Computed values

We ran PBE+U on tetragonal MnO$_4$TaTl (#95) and found that its lattice constant a is 6.852 Å and its lattice constant c is 8.817 Å.
We ran hybrid DFT (HSE06) on a nanosheet of Sb$_2$SnTe$_4$ and found that its electron affinity is 4.10 eV.